DFT results

HfO2 [Pca21], C on O's site next to interstitial H, charge -3, at a 4-fold site of O, C1 symmetry, local vibrational mode: the 2nd highest of 4
functional: HSE06 at r2SCAN's lattice
vibrational frequency in the harmonic approximation: 1299 1/cm

hydroxylated α-Al2O3(0001), with 15.3 bridging OH per nm², band of the bend of OH bonded to two Al (the highest in wavenumber of 4 such; 6 modes per cell) at the reacting site before the step O-H* + O-MoF5* → (O)2MoF4* + HF (earlier: MoF6 binds at O-H and loses F as HF), 1.4 nm² cell
functional: r2SCAN+rVV10
remark: such values missed their lab check in r2SCAN+rVV10
harmonic band position averaged over modes with intensities as weights: 949 1/cm
harmonic freq. (deuterated, H → D): 723 1/cm

amorphous SiO2 surface model (OH coverage = 4.1 nm⁻²), band of the Si-O stretch of OH bonded to Si (mixed with the motion of the slab's own bonds; Si-O stretch of O bonded to Hf and Si; one mode per cell) at the reacting site before the step O-H* + (O)2HfCl2* → (O)3HfCl* + HCl (earlier: HfCl4 binds at O-H and loses Cl as HCl, then the grafted group loses Cl as HCl to another O-H), simulation cell of 1.5 nm²
functional: DFT (PBEsol)
remark: such values missed their lab check in r2SCAN+rVV10; one small patch, and a learned potential made the glass
vibrational frequency in the harmonic approximation: 989 1/cm

clean Si(001)-(2×1) surface, band of the bend of GeH bonded to B, Ge and two Si (2 modes per cell) at the reacting site after the step BH3(g) → BH2* + H* (at the two atoms of one dimer (bare Ge and bare Ge)), simulation cell of 2.4 nm²
functional: r2SCAN+rVV10
remark: the product may have lower forms
harmonic band position averaged over modes with intensities as weights: 548 1/cm
harmonic freq. (deuterated, H → D): 394 1/cm

clean AlN(10-10), band of the Al-N stretch of NH bonded to Al and N (mixed with the skeletal bend at NH2 bonded to Al and N; one mode per cell) at the reacting site after the step N2H4(g) → N2H3* + H* (at two bonded surface atoms (bare Al and bare N)), simulation cell of 1.2 nm²
functional: DFT (PBEsol)
remark: the product may have lower forms
vibrational frequency in the harmonic approximation: 646 1/cm

β-trisilicon tetranitride [P63/m, #176], C_Si-Mg_Si complex, charge -2, C1 symmetry, further mode above the host's phonon bands: the highest of 2, largest on an N with 2 Si as neighbours
functional: r2SCAN meta-GGA
remark: further local modes may be missing
vibrational frequency in the harmonic approximation: 1217 1/cm

diamond-cubic germanium [Fd-3m, #227], B_Ge-Sn_Ge complex, at the measured lattice, charge -1, C3v symmetry, local vibrational mode: the highest of 2, 2-fold degenerate
functional: RPBE
harmonic vibrational frequency (64-site supercell, single k-point): 582 1/cm

4H-carborundum, Be_Si-H_i complex, 4H polytype, charge -1, nearly C3v symmetry, local vibrational mode: the highest of 4, mainly a stretch of C-H
functional: PBEsol at r2SCAN's lattice
remark: rough, as the stretch pulls hard on its neighbours
vibrational frequency in the harmonic approximation: 3078 1/cm

wurtzite gallium mononitride [P63mc, #186], In_Ga-H_i complex, charge -1, Cs symmetry, local vibrational mode: the 2nd highest of 3
functional: PBEsol at r2SCAN's lattice
harmonic vibrational frequency (72-site supercell, single k-point): 1327 1/cm

monoclinic zirconium(IV) oxide, Si_Zr-H_i complex, charge -1, C1 symmetry, local vibrational mode: the highest of 6, mainly a stretch of Si-H
functional: r2SCAN meta-GGA
vibrational frequency in the harmonic approximation: 2700 1/cm
harmonic vibrational frequency of the deuterated defect (H → D): 1942 1/cm
wavenumber ν̃ in the harmonic approximation (Si-30 replacing Si-28 on the defect's Si site): 2697 1/cm